[PBEsol] HfTaNbC3 [P4mm], neutral vacant carbon site (next to 4 Nb and 2 Ta), 48-atom cell, chemical potentials of the pure elements: E_form = 0.3 eV